DFT results

compound; case; theory; remark; result
In-Ga-Zn oxide (amorphous, 2:3:1 metal atomic ratio); "Ga atom (neighbours O at 1.80, 1.89 and 1.89 Å; nearest metal In at 2.85 Å; 2.37 Å from the defect) with the most spin in its sphere at an O vacancy holding one H (charge 0; as H on metal; the missing O was bonded to 2 In, 1 Ga and 1 Zn; nearest metals In at 2.0 Å, Zn at 2.2 Å, Ga at 2.4 Å, In at 2.9 Å and Ga at 3.5 Å)"; HSE06 on r2SCAN geometries; "not checked against measurements; a learned potential made the glass; it may ionize in a larger cell; this method's Ga and In couplings were 30 to 70% too small in two measured radicals; the isotropic part lacks core polarization; this form is never the stable one in HSE06"; "isotropic average Tr(A)/3 of the ⁶⁹Ga hyperfine tensor 1567 MHz; smallest-magnitude principal value of the ⁶⁹Ga hyperfine tensor 1494 MHz; principal value of A(⁶⁹Ga) with the second-largest magnitude 1497 MHz; principal ⁶⁹Ga HFCC (largest in magnitude) 1710 MHz"
added oxygen atom in amorphous Ru50Zr50; in one cell, at the most stable site, with nearby atoms Zr 2.18, Zr 2.18, Zr 2.22, Ru 2.23, Zr 2.33, Zr 2.60 Å away; r2SCAN meta-GGA; a learned potential made the glass; "Bader charge QB of oxygen -1.41 e; approx. partial volume V_O 1.5 Å^3; largest shift in a host atom's position (one ruthenium atom) 0.33 angstrom"
CH3* → CH2* + H* step on CoSi(100) with Co/Si termination and a CH3 precoverage of 6.8 nm⁻²; cell cross-section 1.17 nm^2; RPBE//rev-vdW-DF2; "not checked against measurements; the layer rearranges into a higher form than its reference, and a lower one may exist"; reaction energy for separately adsorbed reactants and products 0.40 eV
gas-phase dissociative ionization e⁻ + MnCp(CO)(NH3) → MnCp(NH3)⁺ + CO + 2 e⁻; -; r2SCAN-D4//ωB97X-D3(BJ); "not checked against measurements; a ground state's spin is unsure"; thermochemical onset at 0 K 6.46 eV
OH-terminated Si(111) face (OH:Si = 1:1 in the top layer) after 7.8 OH per nm² are replaced by Cl; 1.15 nm^2 surface supercell; r2SCAN+rVV10; -; broken backbonds per supercell 0
amorphous ternary oxide containing gallium and zinc in a mole ratio of 1 to 1; O atom (bonded to 2 Ga and 2 Zn at 1.88 to 2.11 Å), sample 3, generated by quenching, no defect introduced; HSE06 on r2SCAN geometries; "such values missed their lab check; a learned potential made the glass; the sign means little, as η is near 1"; ¹⁷O QCC (C_Q) -2.46 MHz
InP (F-43m) with F on 3.12% of the P sites (6.1×10²⁰ cm⁻³); periodic array of neutral dopants, at the undoped r2SCAN+rVV10 lattice, lowest competing form, site symmetry m; r2SCAN meta-GGA; not checked against measurements; "energy relative to the favoured configuration with site symmetry mm2 0.00 eV; mean nearest-neighbour distance of fluorine 2.646 angstrom; shortest F nearest-neighbor distance 2.202 angstrom; longest F nearest-neighbor bond length 3.126 angstrom; shift of F away from its nominal lattice site 1.20 angstrom"
zinc-blende boron nitride; Mg-for-B substitution paired with a Si-for-B substitution, charge +1, spin 1/2, about Cs symmetry, nucleus: N with 4 B at 1.56 to 1.57 Å, 2.31 Å from the atom with the most spin, mean of 2 alike; HSE06 hybrid DFT; -; Np↑ − Np↓ in the atom's PAW sphere 0.062 electrons
AlAs (F-43m) with Mg replacing 3.12% of the Al atoms (6.8×10²⁰ cm⁻³); periodic neutral impurities, r2SCAN lattice of the undoped host; r2SCAN meta-GGA; the same calculation in HSE06 missed its lab check; SOC correction to m*_opt for the undoped host with rigid bands filled to the same hole density 25 %
isolated Ag adatom on Rh(111) under 1.5% biaxial compressive strain; -; transition-state theory on PBEsol; not checked against measurements; hopping rate per path in the easiest direction at 25 °C 4.7e+10 s⁻¹
amorphous ternary oxide containing gallium and zinc in a mole ratio of 2 to 1; "O atom (neighbours Ga at 1.88 Å (which has 4 O), Ga at 1.91 Å (4 O), Zn at 1.93 Å (3 O); 2.98 Å from the defect) at an O vacancy (charge +2; the missing O was bonded to 2 Ga and 1 Zn; nearest metals Zn at 2.6 Å, Zn at 3.0 Å, Ga at 3.1 Å, Ga at 3.2 Å and Ga at 3.6 Å), broadened by 1 eV, energy scale aligned to the experimental peak of ZnO"; LAK with a full core hole on r2SCAN geometries; "not checked against measurements; a learned potential made the glass"; "O K-edge XANES peak height (absolute cross section, peak 1 of 3) 1.54 Mb; absolute height of the 2nd of 3 peaks in the oxygen K-edge absorption spectrum 0.82 Mb; maximum cross-section of the 3rd of 3 peaks in the O K-edge absorption spectrum 0.45 Mb"
otherwise clean Si0.25Ge0.75(001)-2×1; band of the Si-H stretch of SiH bonded to three Ge (one mode per cell) at the reacting site before the step H* + H* → H2(g) (at neighbouring atoms of two dimers in one row (Si-H and Si-H)), supercell cross-section 2.5 nm²; rev-vdW-DF2; -; harm. freq. 2050 cm^-1